Task: estimate the HSE06 ΔSCF on r²SCAN+rVV10 geometries result for a surface Hf atom (bonded to 4 O, and to O of the adsorbate; 0.8 Å below the adsorbate-free surface's top heavy atom) beside reacted iPrOH (split into C3H7O (on Hf) and H (on O)) on bare monoclinic HfO2(001) (coverage 0.95 per nm²) (remark: its lab check passed, but had no case like this; the surface is metastable, as it has a lower form; its calibration, in a metal, may not carry over; other products may be lower; less sure for a transition metal in a compound).
Answer: binding energy E$_{b}$ of the hafnium 4f7/2 level with respect to the vacuum level of the surface without adsorbates (calibrated to one measured line) 21.75 eV